Relaxed structures from a DFT study of Pt on Si's site near the interface of pseudomorphic Si0.75Ge0.25 on Si(001)

They can include metastable forms and reference structures, such as a clean host or a free molecule. Learned potentials proposed many of the starting structures, and made any amorphous part.

A periodic cell (Ge30PtSi209), relaxed in r2SCAN:
240
Lattice="12.174 0 0 0 12.174 0 0 0 32.9198" pbc="T T T"
Si 7.916 0.597 0.686
Si 11.566 1.852 0.69
Si 3.04 3.03 0.71
Si 6.682 4.285 0.69
Ge 10.345 5.473 0.712
Si 1.831 6.681 0.708
Si 5.471 7.922 0.706
Ge 9.123 9.132 0.711
Ge 0.631 10.306 0.688
Si 4.272 11.562 0.713
Ge 0.017 0.023 2.081
Si 3.664 1.212 2.076
Ge 7.314 2.441 2.08
Si 10.972 3.631 2.101
Si 2.411 4.847 2.06
Si 6.107 6.106 2.055
Si 9.752 7.306 2.115
Si 1.232 8.477 2.104
Si 4.859 9.735 2.084
Si 8.475 10.975 2.082
Ge 4.252 5.492 3.438
Si 7.914 6.707 3.434
Si 1.869 0.603 3.458
Si 5.475 1.794 3.457
Si 9.168 3.027 3.47
Si 0.607 4.27 3.455
Si 11.582 7.89 3.469
Si 3.042 9.129 3.461
Si 6.674 10.349 3.454
Ge 10.311 11.564 3.485
Ge 8.537 4.874 4.846
Si 0.009 6.074 4.848
Si 3.616 7.315 4.838
Si 7.299 8.515 4.786
Si 10.973 9.707 4.817
Si 2.467 10.967 4.816
Si 6.095 12.172 4.831
Si 9.73 1.239 4.88
Ge 1.218 2.426 4.858
Ge 4.875 3.621 4.873
Si 7.901 0.634 6.208
Si 10.388 5.46 6.24
Si 1.824 6.679 6.218
Ge 5.486 7.881 6.199
Ge 9.139 9.082 6.194
Ge 0.616 10.361 6.21
Si 4.265 11.608 6.185
Si 11.547 1.812 6.256
Si 3.034 3.04 6.275
Si 6.715 4.245 6.255
Si 0 0.014 7.636
Si 3.658 1.21 7.605
Si 7.317 2.426 7.606
Si 10.971 3.638 7.614
Si 2.432 4.871 7.611
Si 6.091 6.048 7.613
Si 9.732 7.249 7.603
Si 1.208 8.499 7.572
Ge 4.89 9.786 7.588
Ge 8.551 10.978 7.608
Si 1.836 0.609 8.976
Si 5.486 1.828 8.954
Si 9.15 3.011 8.973
Si 0.615 4.258 8.987
Si 4.267 5.439 8.968
Si 7.919 6.645 8.959
Ge 11.557 7.916 8.994
Ge 3.007 9.155 8.977
Si 6.719 10.362 8.985
Si 10.382 11.568 9.033
Si 1.248 2.434 10.331
Si 4.879 3.621 10.335
Si 8.524 4.829 10.314
Ge 7.331 8.509 10.347
Ge 6.119 0.017 10.38
Si 9.737 1.211 10.377
Si 0.025 6.07 10.368
Ge 3.66 7.277 10.365
Si 10.96 9.749 10.42
Si 2.384 10.979 10.379
Ge 11.606 1.794 11.75
Si 3.057 3.027 11.705
Si 6.717 4.235 11.676
Ge 10.328 5.503 11.733
Si 5.501 7.878 11.741
Si 7.946 0.635 11.795
Si 1.825 6.664 11.756
Si 9.13 9.153 11.781
Si 0.62 10.321 11.781
Ge 4.227 11.566 11.777
Si 6.01 6.002 13.025
Si 3.625 1.251 13.147
Si 7.33 2.481 13.124
Si 2.582 4.87 13.064
Si 9.646 7.313 13.142
Si 1.24 8.485 13.131
Ge 11.021 3.676 13.182
Ge 4.872 9.676 13.184
Si 8.521 10.97 13.154
Si 0.022 12.124 13.166
Si 1.85 0.548 14.521
Ge 5.45 1.949 14.541
Si 9.12 3.094 14.533
Si 0.77 4.282 14.51
Pt 4.281 5.537 14.53
Si 7.794 6.676 14.504
Ge 11.529 7.919 14.507
Si 6.707 10.381 14.55
Si 10.352 11.553 14.516
Si 3.042 8.99 14.575
Si 6.063 0.032 15.914
Ge 9.72 1.229 15.903
Ge 1.254 2.411 15.915
Si 8.488 4.899 15.901
Ge 0.041 6.062 15.93
Si 7.273 8.523 15.897
Si 10.936 9.759 15.918
Si 2.446 10.887 15.898
Si 4.814 3.807 15.998
Si 3.664 7.197 16.054
Si 7.872 0.609 17.295
Si 11.562 1.838 17.303
Si 3.059 3.057 17.346
Si 6.696 4.293 17.312
Si 10.321 5.469 17.278
Si 5.484 7.939 17.326
Si 9.108 9.123 17.264
Si 0.601 10.35 17.272
Si 4.247 11.561 17.269
Si 1.822 6.715 17.386
Si 12.172 0.002 18.643
Si 9.735 7.308 18.638
Si 8.503 10.951 18.639
Si 3.653 1.202 18.663
Si 7.294 2.44 18.657
Si 10.94 3.659 18.654
Si 2.42 4.869 18.704
Si 6.095 6.109 18.68
Si 1.191 8.556 18.687
Si 4.868 9.767 18.67
Si 1.817 0.608 20.016
Si 5.475 1.827 20.021
Si 9.121 3.043 20.018
Si 0.583 4.263 20.035
Si 4.263 5.487 20.033
Si 7.923 6.708 20.027
Si 11.541 7.925 20.026
Si 3.037 9.149 20.023
Si 6.694 10.361 20.027
Si 10.337 11.564 19.997
Si 6.09 0.01 21.387
Si 9.734 1.213 21.371
Si 1.205 2.433 21.379
Si 4.867 3.654 21.382
Si 8.521 4.873 21.38
Si 12.159 6.098 21.383
Si 3.646 7.317 21.381
Si 7.301 8.532 21.383
Si 10.936 9.751 21.381
Si 2.428 10.966 21.387
Si 7.915 0.613 22.743
Si 11.557 1.822 22.738
Si 3.035 3.048 22.734
Si 6.694 4.263 22.739
Si 10.341 5.482 22.744
Si 1.818 6.703 22.736
Si 5.474 7.92 22.738
Si 9.12 9.142 22.748
Si 0.597 10.352 22.736
Si 4.258 11.574 22.74
Si 12.167 0.001 24.101
Si 3.647 1.225 24.098
Si 7.305 2.439 24.099
Si 10.953 3.652 24.098
Si 2.428 4.875 24.093
Si 6.083 6.091 24.096
Si 9.732 7.309 24.1
Si 1.208 8.527 24.097
Si 4.866 9.746 24.097
Si 8.515 10.964 24.108
Si 1.821 0.613 25.456
Si 5.476 1.829 25.454
Si 9.129 3.045 25.46
Si 0.605 4.263 25.455
Si 4.256 5.481 25.452
Si 7.908 6.697 25.458
Si 11.559 7.915 25.458
Si 3.038 9.136 25.452
Si 6.688 10.352 25.461
Si 10.344 11.569 25.464
Si 6.08 0.004 26.817
Si 9.737 1.221 26.823
Si 1.215 2.439 26.817
Si 4.867 3.655 26.812
Si 8.517 4.87 26.817
Si 12.169 6.088 26.817
Si 3.648 7.308 26.809
Si 7.302 8.523 26.816
Si 10.954 9.741 26.82
Si 2.432 10.961 26.814
Si 7.907 0.609 28.176
Si 11.566 1.831 28.179
Si 3.044 3.046 28.173
Si 6.69 4.259 28.175
Si 10.343 5.476 28.175
Si 1.825 6.699 28.171
Si 5.475 7.911 28.168
Si 9.127 9.132 28.177
Si 0.609 10.35 28.174
Si 4.256 11.568 28.177
Si 0.004 0.002 29.533
Si 3.651 1.222 29.537
Si 7.297 2.433 29.537
Si 10.955 3.655 29.542
Si 2.436 4.874 29.53
Si 6.077 6.085 29.531
Si 9.733 7.301 29.53
Si 1.221 8.525 29.532
Si 4.871 9.736 29.526
Si 8.519 10.96 29.536
Si 1.828 0.609 30.896
Si 5.473 1.826 30.904
Si 9.124 3.039 30.895
Si 0.616 4.264 30.893
Si 4.256 5.479 30.9
Si 7.902 6.695 30.886
Si 11.564 7.907 30.88
Si 3.053 9.124 30.891
Si 6.691 10.348 30.89
Si 10.351 11.572 30.888
Si 8.495 4.865 32.239
Si 0.02 6.096 32.246
Si 7.276 8.513 32.243
Si 10.954 9.734 32.221
Si 2.474 10.959 32.24
Si 9.743 1.217 32.259
Si 1.221 2.437 32.255
Si 4.858 3.653 32.265
Si 3.65 7.303 32.267
Si 6.087 12.169 32.258

A periodic cell (Ge30PtSi209, charge +1, net moment 1 μB), relaxed in r2SCAN:
240
Lattice="12.174 0 0 0 12.174 0 0 0 32.9198" pbc="T T T"
Si 7.917 0.596 0.686
Si 11.566 1.851 0.691
Si 3.04 3.029 0.71
Si 6.682 4.284 0.69
Ge 10.346 5.471 0.713
Si 1.831 6.681 0.708
Si 5.471 7.922 0.706
Ge 9.123 9.131 0.712
Ge 0.631 10.305 0.689
Si 4.272 11.561 0.714
Ge 0.017 0.021 2.083
Si 3.663 1.211 2.078
Ge 7.313 2.44 2.081
Si 10.971 3.629 2.103
Si 2.41 4.846 2.06
Si 6.108 6.105 2.055
Si 9.753 7.306 2.116
Si 1.233 8.477 2.105
Si 4.86 9.735 2.086
Si 8.476 10.975 2.084
Ge 4.253 5.492 3.437
Si 7.915 6.706 3.435
Si 1.868 0.603 3.462
Si 5.474 1.793 3.458
Si 9.167 3.024 3.473
Si 0.607 4.269 3.456
Si 11.584 7.89 3.472
Si 3.043 9.13 3.462
Si 6.676 10.348 3.458
Ge 10.311 11.563 3.489
Ge 8.537 4.873 4.848
Si 0.009 6.073 4.85
Si 3.616 7.314 4.837
Si 7.301 8.513 4.788
Si 10.976 9.707 4.822
Si 2.468 10.967 4.82
Si 6.094 12.172 4.835
Si 9.728 1.237 4.887
Ge 1.216 2.427 4.86
Ge 4.874 3.621 4.872
Si 7.896 0.631 6.216
Si 10.388 5.459 6.244
Si 1.825 6.678 6.219
Ge 5.486 7.878 6.199
Ge 9.142 9.077 6.199
Ge 0.621 10.362 6.216
Si 4.265 11.608 6.191
Si 11.545 1.815 6.261
Si 3.035 3.041 6.276
Si 6.714 4.245 6.255
Si 0.002 0.018 7.639
Si 3.659 1.214 7.61
Si 7.314 2.429 7.611
Si 10.968 3.641 7.623
Si 2.433 4.87 7.612
Si 6.089 6.047 7.614
Si 9.733 7.244 7.611
Si 1.21 8.495 7.575
Ge 4.889 9.782 7.59
Ge 8.548 10.97 7.612
Si 1.841 0.614 8.983
Si 5.485 1.835 8.962
Si 9.143 3.014 8.982
Si 0.62 4.258 8.992
Si 4.267 5.438 8.972
Si 7.914 6.643 8.965
Ge 11.563 7.912 9.001
Ge 3.008 9.149 8.982
Si 6.713 10.354 8.993
Si 10.382 11.567 9.027
Si 1.25 2.441 10.343
Si 8.515 4.835 10.328
Ge 6.121 0.02 10.376
Si 9.738 1.209 10.371
Si 4.878 3.63 10.35
Si 0.031 6.064 10.377
Ge 3.661 7.269 10.376
Ge 7.327 8.499 10.361
Si 10.957 9.75 10.413
Si 2.381 10.977 10.376
Ge 11.604 1.791 11.747
Si 3.064 3.03 11.729
Si 6.707 4.235 11.707
Ge 10.329 5.504 11.735
Si 7.953 0.627 11.788
Si 1.831 6.671 11.779
Si 5.488 7.876 11.767
Si 9.133 9.155 11.78
Si 0.613 10.328 11.774
Ge 4.227 11.568 11.764
Si 3.619 1.237 13.147
Si 7.338 2.467 13.122
Si 2.524 4.853 13.108
Si 6.061 6.024 13.08
Si 9.668 7.322 13.135
Si 1.233 8.5 13.129
Ge 10.998 3.666 13.172
Ge 4.876 9.695 13.184
Si 8.527 10.97 13.152
Si 0.017 12.125 13.163
Si 1.84 0.551 14.517
Ge 5.467 1.895 14.52
Si 9.116 3.084 14.537
Si 0.719 4.267 14.528
Pt 4.277 5.52 14.527
Si 7.844 6.692 14.524
Ge 11.534 7.928 14.512
Si 6.717 10.377 14.545
Si 10.353 11.553 14.517
Si 3.031 9.041 14.555
Si 6.074 0.01 15.921
Ge 9.72 1.224 15.905
Ge 1.238 2.402 15.917
Si 8.503 4.895 15.901
Ge 0.025 6.067 15.929
Si 7.291 8.532 15.899
Si 10.938 9.764 15.92
Si 2.438 10.908 15.904
Si 4.835 3.748 15.95
Si 3.655 7.248 15.995
Si 7.876 0.606 17.298
Si 11.555 1.831 17.311
Si 3.055 3.061 17.32
Si 6.695 4.3 17.289
Si 10.321 5.468 17.289
Si 5.492 7.929 17.299
Si 9.118 9.129 17.272
Si 0.601 10.351 17.274
Si 4.248 11.56 17.267
Si 1.832 6.703 17.353
Si 12.171 -0.001 18.648
Si 7.288 2.442 18.645
Si 9.733 7.309 18.641
Si 8.507 10.951 18.645
Si 3.66 1.208 18.651
Si 10.943 3.657 18.657
Si 2.43 4.87 18.689
Si 6.088 6.106 18.667
Si 1.203 8.548 18.67
Si 4.862 9.756 18.657
Si 1.82 0.614 20.008
Si 5.475 1.831 20.015
Si 9.117 3.048 20.012
Si 0.591 4.264 20.026
Si 4.264 5.486 20.028
Si 7.918 6.706 20.02
Si 11.55 7.918 20.015
Si 3.039 9.142 20.017
Si 6.692 10.352 20.017
Si 10.339 11.563 20.003
Si 6.086 0.005 21.377
Si 9.73 1.215 21.367
Si 1.209 2.435 21.375
Si 4.867 3.655 21.38
Si 8.518 4.873 21.375
Si 12.165 6.096 21.378
Si 3.647 7.314 21.379
Si 7.3 8.528 21.379
Si 10.944 9.745 21.375
Si 2.433 10.967 21.376
Si 7.912 0.61 22.736
Si 11.556 1.826 22.731
Si 3.037 3.047 22.733
Si 6.694 4.263 22.737
Si 10.342 5.481 22.737
Si 1.82 6.702 22.735
Si 5.474 7.918 22.737
Si 9.124 9.136 22.74
Si 0.601 10.353 22.73
Si 4.258 11.573 22.735
Si 12.167 0.002 24.094
Si 3.648 1.223 24.095
Si 7.303 2.436 24.095
Si 10.953 3.653 24.094
Si 2.429 4.874 24.093
Si 6.084 6.09 24.095
Si 9.734 7.307 24.096
Si 1.212 8.528 24.093
Si 4.867 9.745 24.094
Si 8.518 10.961 24.101
Si 1.821 0.613 25.452
Si 5.476 1.827 25.452
Si 9.129 3.042 25.455
Si 0.605 4.263 25.453
Si 4.257 5.479 25.451
Si 7.91 6.696 25.455
Si 11.561 7.915 25.454
Si 3.04 9.136 25.451
Si 6.691 10.35 25.457
Si 10.345 11.568 25.458
Si 6.082 0.002 26.815
Si 9.738 1.22 26.819
Si 1.215 2.439 26.814
Si 4.867 3.653 26.811
Si 8.517 4.867 26.814
Si 12.17 6.089 26.814
Si 3.649 7.307 26.808
Si 7.303 8.522 26.813
Si 10.954 9.74 26.816
Si 2.432 10.961 26.811
Si 7.908 0.608 28.174
Si 11.566 1.83 28.177
Si 3.044 3.045 28.172
Si 6.691 4.258 28.174
Si 10.344 5.474 28.172
Si 1.826 6.698 28.17
Si 5.476 7.91 28.167
Si 9.128 9.132 28.175
Si 0.61 10.349 28.172
Si 4.256 11.567 28.175
Si 0.005 0.001 29.531
Si 3.651 1.221 29.536
Si 7.298 2.432 29.536
Si 10.956 3.654 29.541
Si 2.436 4.873 29.53
Si 6.078 6.084 29.53
Si 9.733 7.3 29.528
Si 1.221 8.524 29.531
Si 4.871 9.735 29.525
Si 8.52 10.959 29.535
Si 1.828 0.608 30.896
Si 5.474 1.825 30.903
Si 9.125 3.038 30.894
Si 0.617 4.263 30.893
Si 4.256 5.478 30.899
Si 7.903 6.694 30.885
Si 11.564 7.906 30.879
Si 3.054 9.123 30.89
Si 6.691 10.347 30.889
Si 10.352 11.571 30.887
Si 8.496 4.865 32.239
Si 0.02 6.095 32.246
Si 7.276 8.513 32.243
Si 10.954 9.733 32.221
Si 2.474 10.958 32.241
Si 9.743 1.216 32.259
Si 1.221 2.436 32.255
Si 4.858 3.652 32.265
Si 3.651 7.302 32.267
Si 6.087 12.169 32.258

A periodic cell (Ge30PtSi209, charge +2), relaxed in r2SCAN:
240
Lattice="12.174 0 0 0 12.174 0 0 0 32.9198" pbc="T T T"
Si 7.914 0.598 0.689
Si 11.562 1.852 0.693
Si 3.037 3.03 0.713
Si 6.679 4.285 0.692
Ge 10.343 5.473 0.717
Si 1.828 6.683 0.71
Si 5.468 7.924 0.708
Ge 9.121 9.133 0.714
Ge 0.628 10.307 0.691
Si 4.268 11.564 0.717
Ge 0.011 0.023 2.086
Si 3.657 1.213 2.082
Ge 7.307 2.442 2.084
Si 10.966 3.63 2.107
Si 2.405 4.848 2.063
Si 6.104 6.107 2.057
Si 9.749 7.309 2.12
Si 1.228 8.479 2.108
Si 4.856 9.737 2.088
Si 8.471 10.977 2.087
Ge 4.248 5.494 3.438
Si 7.911 6.708 3.438
Si 1.861 0.607 3.467
Si 5.468 1.795 3.461
Si 9.161 3.024 3.477
Si 0.601 4.272 3.46
Si 11.58 7.893 3.476
Si 3.039 9.133 3.465
Si 6.671 10.351 3.461
Ge 10.307 11.566 3.493
Si 6.087 0.001 4.84
Si 3.609 7.317 4.84
Si 7.294 8.515 4.791
Si 10.971 9.71 4.829
Si 2.463 10.971 4.824
Si 9.718 1.237 4.894
Ge 1.207 2.431 4.867
Ge 4.866 3.624 4.874
Ge 8.529 4.875 4.851
Si 0.002 6.075 4.855
Si 7.887 0.633 6.225
Si 10.38 5.461 6.25
Si 1.819 6.681 6.222
Ge 5.479 7.881 6.201
Ge 9.135 9.078 6.204
Ge 0.617 10.367 6.223
Si 4.259 11.612 6.198
Si 11.534 1.821 6.27
Si 3.028 3.045 6.279
Si 6.707 4.248 6.258
Si 12.168 0.025 7.644
Si 3.653 1.22 7.617
Si 7.304 2.436 7.618
Si 10.952 3.648 7.635
Si 2.425 4.874 7.616
Si 6.079 6.05 7.618
Si 9.723 7.245 7.617
Si 1.204 8.497 7.579
Ge 4.88 9.783 7.594
Ge 8.537 10.967 7.619
Si 1.836 0.62 8.989
Si 5.478 1.845 8.971
Si 9.123 3.024 8.998
Si 0.613 4.262 8.996
Si 4.259 5.442 8.977
Si 7.9 6.645 8.974
Ge 11.555 7.915 9.003
Ge 3.002 9.149 8.989
Si 6.7 10.351 9.003
Si 10.373 11.571 9.028
Ge 6.116 0.027 10.377
Si 9.73 1.212 10.37
Si 1.24 2.447 10.351
Si 4.866 3.641 10.365
Si 8.49 4.847 10.352
Si 0.018 6.066 10.378
Ge 3.652 7.268 10.386
Ge 7.317 8.496 10.377
Si 10.948 9.755 10.412
Si 2.372 10.979 10.378
Ge 11.595 1.791 11.747
Si 3.057 3.032 11.743
Si 6.675 4.246 11.75
Ge 10.319 5.507 11.74
Si 7.95 0.627 11.787
Si 1.817 6.678 11.785
Si 5.468 7.879 11.791
Si 9.128 9.159 11.784
Si 0.602 10.334 11.773
Ge 4.221 11.577 11.757
Si 7.336 2.461 13.127
Si 2.468 4.85 13.118
Si 6.07 6.059 13.148
Si 9.678 7.331 13.135
Si 1.224 8.511 13.128
Si 3.61 1.236 13.151
Ge 10.974 3.66 13.166
Ge 4.877 9.718 13.183
Si 8.527 10.975 13.155
Si 0.008 12.129 13.164
Si 1.831 0.555 14.515
Ge 5.474 1.86 14.511
Si 9.109 3.08 14.543
Si 0.679 4.257 14.537
Pt 4.249 5.483 14.527
Si 7.876 6.706 14.545
Ge 11.537 7.937 14.517
Si 3.024 9.077 14.54
Si 6.723 10.377 14.545
Si 10.352 11.556 14.52
Ge 9.721 1.223 15.909
Ge 1.231 2.4 15.918
Si 4.863 3.712 15.936
Si 8.515 4.893 15.906
Ge 0.018 6.071 15.927
Si 3.68 7.282 15.939
Si 7.308 8.545 15.906
Si 10.942 9.77 15.923
Si 2.435 10.924 15.909
Si 6.082 12.172 15.931
Si 7.883 0.605 17.303
Si 11.555 1.827 17.316
Si 3.057 3.062 17.304
Si 6.706 4.3 17.287
Si 10.327 5.468 17.298
Si 1.859 6.686 17.313
Si 5.505 7.923 17.285
Si 9.13 9.136 17.281
Si 0.605 10.352 17.275
Si 4.252 11.558 17.268
Si 3.668 1.211 18.646
Si 7.293 2.441 18.647
Si 9.737 7.309 18.643
Si 1.224 8.539 18.648
Si 10.95 3.656 18.66
Si 2.443 4.87 18.678
Si 6.09 6.103 18.663
Si 4.863 9.749 18.65
Si 8.515 10.953 18.652
Si 0 12.172 18.653
Si 1.826 0.618 20.003
Si 5.479 1.833 20.015
Si 9.124 3.049 20.014
Si 0.603 4.265 20.021
Si 4.269 5.485 20.026
Si 7.921 6.705 20.019
Si 11.568 7.91 20.003
Si 3.046 9.135 20.012
Si 6.696 10.346 20.013
Si 10.345 11.563 20.009
Si 6.087 0.002 21.372
Si 9.734 1.216 21.369
Si 1.216 2.438 21.373
Si 4.871 3.655 21.381
Si 8.52 4.873 21.376
Si 12.173 6.094 21.375
Si 3.652 7.312 21.379
Si 7.303 8.526 21.379
Si 10.957 9.74 21.368
Si 2.438 10.967 21.37
Si 7.914 0.607 22.733
Si 11.562 1.828 22.73
Si 3.041 3.048 22.735
Si 6.697 4.262 22.738
Si 10.348 5.481 22.735
Si 1.825 6.702 22.735
Si 5.478 7.917 22.738
Si 9.133 9.132 22.735
Si 0.609 10.353 22.727
Si 4.262 11.57 22.733
Si 12.17 0.003 24.091
Si 3.65 1.222 24.094
Si 7.304 2.433 24.094
Si 10.955 3.654 24.093
Si 2.432 4.874 24.094
Si 6.086 6.089 24.097
Si 9.738 7.306 24.095
Si 1.216 8.529 24.093
Si 4.87 9.744 24.095
Si 8.522 10.958 24.097
Si 1.823 0.612 25.452
Si 5.478 1.826 25.453
Si 9.13 3.041 25.453
Si 0.608 4.264 25.454
Si 4.259 5.48 25.453
Si 7.914 6.696 25.455
Si 11.565 7.917 25.453
Si 3.043 9.136 25.453
Si 6.695 10.349 25.455
Si 10.348 11.568 25.457
Si 6.084 0.001 26.815
Si 9.738 1.22 26.819
Si 1.216 2.439 26.815
Si 4.868 3.653 26.812
Si 8.518 4.867 26.814
Si 12.171 6.09 26.815
Si 3.65 7.307 26.81
Si 7.305 8.522 26.814
Si 10.955 9.741 26.816
Si 2.433 10.961 26.813
Si 7.909 0.609 28.175
Si 11.566 1.83 28.177
Si 3.045 3.045 28.173
Si 6.691 4.258 28.175
Si 10.345 5.475 28.172
Si 1.827 6.699 28.172
Si 5.478 7.911 28.168
Si 9.129 9.133 28.175
Si 0.61 10.35 28.173
Si 4.258 11.568 28.176
Si 0.003 0.002 29.533
Si 3.65 1.222 29.538
Si 7.297 2.433 29.538
Si 10.955 3.655 29.541
Si 2.435 4.874 29.531
Si 6.077 6.084 29.531
Si 9.732 7.301 29.529
Si 1.219 8.525 29.533
Si 4.87 9.736 29.526
Si 8.519 10.96 29.536
Si 1.827 0.609 30.897
Si 5.473 1.827 30.905
Si 9.124 3.04 30.896
Si 0.615 4.264 30.894
Si 4.255 5.479 30.901
Si 7.902 6.695 30.887
Si 11.563 7.906 30.881
Si 3.053 9.124 30.892
Si 6.69 10.349 30.891
Si 10.35 11.572 30.889
Si 8.494 4.866 32.242
Si 0.017 6.096 32.249
Si 7.273 8.515 32.244
Si 10.951 9.735 32.223
Si 2.471 10.959 32.243
Si 9.74 1.218 32.261
Si 1.218 2.437 32.257
Si 4.855 3.653 32.267
Si 3.648 7.303 32.269
Si 6.084 12.171 32.261
